Calculated properties

tetragonal MnCoAl (102) in P4mm, tetragonal; r²SCAN; surface energy per unit area 2.16 J m-2
tetragonal LiNi$_2$B$_2$ in P4/mbm, tetragonal, plane: (0 0 1), along: 1 0 0; PBEsol; ideal shear strength 19.3 GPa; shear strain corresponding to the ideal shear strength 20 %